First-principles data

compound, space group, case, theory, remark, result
hexagonal La6In2Sb(10-10), No. 189, thickness t = 22.6 Å, HSE, -, density of states within about 0.2 eV of the Fermi level 1.112 states/eV per atom
orthorhombic Ba3Ir4Ge16, No. 69, "point defect Y_Ba (18-fold site), substitution level 1/6", GGA-PBEsol, -, substitution energy 0.70 eV
trigonal Sc3ZrGe2C2, No. 156, "point defect Ti_Sc (site 1 of 3), substitution level 1/12", GGA-PBEsol, -, density of states within about 0.4 eV of the Fermi level 0.288 states/eV per atom
Mg6MnGa2, P-62m, "(10-10) surface, 6.9 Å film", HSE, not the ground state, net moment 0.52 μB per atom
monoclinic Pb5SSe3Te, No. 8, -, HSE, -, energy of formation -0.56 eV per atom
TaPd2Au6, C2/m, "(001) surface, 12.2 Å film", GGA-PBEsol, -, surface energy 1.32 J/m²
rhombohedral NaTbS2(11-20), No. 166, thickness t = 4.0 Å, r²SCAN, -, electron affinity 3.37 eV
monoclinic HfGeN2O(010), No. 9, thickness t = 12.3 Å, SG4, doubtful: it includes the strain energy of another functional's geometry, surface energy 1.43 J/m²
L12 TaRh3, -, "point defect Mg_Ta, substitution level 1/8", GGA-PBEsol, -, density of states within about 0.4 eV of the Fermi level 0.692 states/eV per atom
hexagonal La2PtAs2(10-10), No. 194, thickness t = 3.8 Å, GAM, doubtful: it includes the strain energy of another functional's geometry, surface energy 0.79 J/m²
Rb2MgFeH6, P-3m1, -, r²SCAN, -, bulk modulus 23 GPa
rhombohedral Co4Al3Si, No. 146, -, GGA-PBEsol, -, volume 11.4 Å³ per atom